First-principles data

* Al4SiC4 (P63mc), +3% uniaxial strain along [1-100], other dimensions held: GGA-PBEsol lowest zone-center optical phonon frequency (negative if imaginary) 80.22 1/cm